First-principles data

HfWN2 in P-6m2 was studied in GGA-PBE, where its C13 equals 190.3 GPa, its C33 equals 416.2 GPa, its C44 equals 144.9 GPa, its Poisson's ratio (Voigt–Reuss–Hill average) equals 0.277, its polycrystalline P-wave velocity equals 5.796 km/s and its transverse sound velocity vt of the polycrystalline aggregate equals 3.220 km/s.